DFT results

Compound	Space group	System	Functional	Remark	Formation energy per atom [eV per atom]	experiment
ZrSi3	Pm-3m	-	GAM	-	-0.69	-
Ta6NiAl	Pm-3	-	LDA	doubtful: it includes the strain energy of another functional's geometry	-0.06	-
CsMg2Cd2As3	Pmmm	-	PBEsol	-	-0.46	-
AgCrTe2	Cm	-	N12	not the ground state; doubtful: it includes the strain energy of another functional's geometry	0.00	-
Ti6Ga2P	P-62m	-	PET-OMat-S (machine-learned potential)	-	-0.66	-
Hf2TaW6	C2/m	-	PBEsol	-	0.02	-
BaAgAlH6	F-43m	-	PET-MAD-S 1.6 (machine-learned potential)	-	-0.20	-
Sc2Pt3Pd3	Pmmm	-	SevenNet-l3i5 (machine-learned potential)	-	-0.97	-
Ti5WRu4	P4/mmm	-	PBEsol	-	-0.60	-
Sn2Hg3Se2Te3	C2/m	-	LDA	doubtful: it includes the strain energy of another functional's geometry	-0.26	-
ordered Ba0.5Sr0.5Ge2	P2/m	-	SevenNet-0 (machine-learned potential)	-	-0.54	-
WIr2Co	Cmcm	-	PBEsol	-	-0.29	-
CrPt5	P4/mmm	-	r2SCAN	doubtful	-0.14	-
cubic calcium titanate	Pm-3m	-	RPA@r2SCAN	-	-3.31	CaTiO3 (Pnma): formation enthalpy -397.4 kcal/mol
PbHgSeTe	Pmm2	-	WC	doubtful: it includes the strain energy of another functional's geometry	-0.14	-
Mg2FeCu3	R-3m	-	PBEsol	not the ground state	0.05	-
Hf2TaGe2	P4/mbm	-	PET-OMat-S (machine-learned potential)	-	-0.65	-
Ir2GaB2	I4/mmm	-	SCAN	doubtful: it includes the strain energy of another functional's geometry	-0.30	-
LaPd6Pb	P4/mmm	-	r2SCAN	-	-0.56	-
TaMnP	Pnma	-	PBE	-	-0.78	-
GaSe	I4/mmm	-	LDA	-	-0.41	GaSe (phase not stated): formation enthalpy -0.8354 eV/atom
La2NAs	P4/nmm	-	rSCAN	doubtful: it includes the strain energy of another functional's geometry	-1.64	-
Nb2MnSe4	C2/m	spins ferromagnetic	r2SCAN	doubtful: it includes the strain energy of another functional's geometry	-0.98	-
SnWO5	C2	-	MS2	doubtful: it includes the strain energy of another functional's geometry	-1.96	-